formula & space group & case & functional & remark & isotropic hyperfine parameter a for ¹¹B [MHz] & ¹¹B anisotropic hyperfine constant b (A∥ = a + 2b) [MHz] \\
\hline
wurtzite gallium nitride & - & B–As defect pair (BGa–AsN), charge +1, spin 1/2, about Cs symmetry, nucleus: B with 3 N at 1.57 Å and 1 As at 2.22 Å, part of the defect, 2.22 Å from the atom with the most spin & r²SCAN on HSE06 geometries & in a test radical the isotropic part was over 25% off the all-electron value & -17.3 & 4.53 \\
h-boron nitride & P6$_3$/mmc, hexagonal & C–Be defect pair (CN–BeB), at the measured lattice, charge 0, spin 1, about C2v symmetry, nucleus: B with 2 N at 1.42 to 1.44 Å and 1 C at 1.50 Å, 1.5 Å from the atom with the most spin, mean of 2 alike & r²SCAN on HSE06 geometries & the ground state is unsure; in a test radical the isotropic part was over 25% off the all-electron value & -13.7 & 3.34 \\
wurtzite aluminum nitride & - & vacancy–B defect pair (VN–BAl), charge 0, spin 1/2, about Cs symmetry, nucleus: B with 3 N at 1.60 to 1.62 Å, part of the defect and with the most spin & r²SCAN on HSE06 geometries & in a test radical the isotropic part was over 25% off the all-electron value & 249 & 32.1 \\
MgO & Fm-3m & B on Mg's site next to Ga on Mg's site, charge +1, spin 1/2, about Cs symmetry, nucleus: B with 3 O at 1.53 Å and 3 Mg at 2.53 Å, part of the defect and with the most spin & r²SCAN on HSE06 geometries & this charge is never the stable one; in a test radical the isotropic part was over 25% off the all-electron value & 685 & 37.9 \\